Simulation summary

monoclinic IGZO (InGaZnO4) in P2/m, no. 10, Si_{Ga}-Sn_{Ga} pair, atomically ordered alloy
functional: PBE0
remark: at or just beyond a band edge in HSE06
trap level Et − Ev (0/2+): 3.42 eV
trap depth Ec − Et (0/2+): 0.26 eV

tetragonal Sr3GeO5 in P4/ncc, no. 130, Ge_{i} center
functional: r²SCAN with HSE06 band edges
remark: further charges may be stable
trap level Et − Ev (2+/4+): 1.37 eV
trap depth Ec − Et (2+/4+): 3.25 eV
trap level Et − Ev (0/2+): 2.76 eV
trap depth Ec − Et (0/2+): 1.87 eV
trap level Et − Ev (1-/0): 3.93 eV
trap depth Ec − Et (1-/0): 0.69 eV

monoclinic YSbSe3 in P2_1/m, no. 11, v_{Y} center
functional: r²SCAN+rVV10 with HSE06 band edges
remark: further charges may be stable
trap level Et − Ev (3-/1+): 0.23 eV
trap depth Ec − Et (3-/1+): 1.11 eV

monoclinic zirconium dioxide, Y_{Zr}-Y_{Zr} pair
functional: r²SCAN
trap level Et − Ev (2-/0): 0.35 eV

orthorhombic CdSnAsP in I2_12_12_1, no. 24, Pm_{Cd} center
functional: HSE
remark: 4f levels left out
trap level Et − Ev (0/1+): 0.75 eV
trap depth Ec − Et (0/1+): 0.00 eV

monoclinic MgCd2Te3 in Cc, no. 9, v_{Mg} center
functional: r²SCAN+rVV10 with HSE06 band edges
remark: further charges may be stable
trap level Et − Ev (0/2+): 0.26 eV
trap depth Ec − Et (0/2+): 1.88 eV
trap level Et − Ev (2-/1-): 0.99 eV
trap depth Ec − Et (2-/1-): 1.15 eV

Ba3Lu4O9 in R3, O vacancy, site 9b at 0.0 0.54 0.58
functional: DD-RSH-CAM
remark: further charges may be stable
trap level Et − Ev (1+/2+): 4.11 eV
trap depth Ec − Et (1+/2+): 2.31 eV
trap level Et − Ev (0/1+): 4.89 eV
trap depth Ec − Et (0/1+): 1.53 eV

brannerite-type zinc metavanadate in C2/m, no. 12, vanadium interstitial
functional: HSE
remark: further charges may be stable
trap level Et − Ev (1+/2+): 3.17 eV
trap depth Ec − Et (1+/2+): 0.64 eV